orthorhombic MoNbSi2V (Cmmm)
functional: r2SCAN-L
remark: doubtful: it includes the strain energy of another functional's geometry
energy of mixing from Nb2MoSi2 and V2MoSi2 in the P4/mbm structure: 17.85 meV/atom